Simulation summary

Compound	Space group	Case	Theory	Result
CuHfSc2	P4/mmm	+0.5% strain applied along the [001] axis	DFT (r2SCAN)	unit-cell parameter a 3.160 Å; unit cell dimension c 8.062 Å; theoretical density 6.848 g/cc; mean nearest-neighbour (NN) spacing 2.903 Å; smallest first-neighbour distance of scandium 2.817 Å; longest Sc–X distance (X = first-shell neighbor) 3.432 Å
Ta3C2Si	P63/mmc	-	hybrid DFT (HSE06)	volume per atom 13 Å³/atom